Calculated properties

Task: estimate the PBEsol result for Zn2P2O7 in P21/c.
Answer: ε(0) 10.7
As measured, Zn2P2O7 (α, C2/c) has a static permittivity of 7.5 (ceramic, microwave frequency).

Q: What does MS0 give for Hf8Ru3Au in No. 123?
A: The calculated bandgap is 0.00 eV.

Q: What does PBEsol give for MgLaPt in C2/m (at 2 GPa)?
A: The average volume per atom is 23.5 Å³ per atom.

Task: estimate the PBEsol result for Sb2InSn in No. 65.
Answer: ΔHf -0.02 eV atom⁻¹

Q: What does revTPSS give for ordered GeTe0.5S1.5 in No. 5 (+0.5% [010] uniaxial strain) (remark: doubtful)?
A: The orientationally averaged effective hole mass (harmonic average) is 0.723 m_e.

Q: What does PBEsol give for Ta3Mn8Cd in No. 156?
A: The D(E) averaged from about 0.4 eV below to about 0.4 eV above EF is 1.184 states/eV per atom, the spin polarisation in the vicinity of the Fermi level is 1.92 % and the largest local spin magnetic moment μ_spin is 0.692 Bohr magnetons.

Q: What does r2SCAN give for CoNi5 in P-62m (-1% biaxial strain in the (0001) plane)?
A: The D(E) averaged from about 0.2 eV below to about 0.2 eV above EF is 1.300 states/eV per atom, the spin polarisation in the vicinity of the Fermi level is -78.09 %, the largest local spin magnetic moment μ_spin is 2.018 Bohr magnetons, the strain energy per atom is 3.130 meV per atom and the average of the two in-plane principal stresses (tension taken as positive) is -4.672 GPa.

Task: estimate the PBEsol result for ordered Fe2Si1.5Ge1.5 in No. 21.
Answer: average volume per atom 12.6 Å³ per atom

Q: What does GLLB-SC give for Sr2YBiO2Te3 in No. 8?
A: The calculated bandgap is 3.16 eV.

Q: What does LDA give for Al7Sb5As2 in No. 160?
A: The calculated smallest direct gap is 0.472 eV.

Task: estimate the LDA result for FeTi2S4 in F-43m.
Answer: net magnetic moment μ 0.00 μB per atom

Task: estimate the TPSS result for NaBaPbNbO6 in No. 216 (remark: doubtful).
Answer: orientationally averaged effective hole mass (harmonic average) 1.516 m_e

Task: estimate the mBJ result for SrCaCu4O4 in No. 119.
Answer: me* 0.61 m_e

Q: What does r2SCAN give for Ti2InTe4 in No. 10?
A: The average volume per atom is 31.0 Å³ per atom.

Task: estimate the r2SCAN result for Sn3Si3C4Ge2 in No. 8 (+1.6% (001) biaxial strain).
Answer: lattice parameter a 6.288 angstrom, cell length b 10.87 angstrom, lattice constant c 6.286 angstrom, density 5.177 g/cc, mean nearest-neighbour distance 2.071 angstrom and shortest C–X distance (X in the first shell) 1.842 angstrom

Q: What does LDA give for CoNi4Cu3 in No. 35?
A: The net magnetic moment μ is 0.40 μB per atom.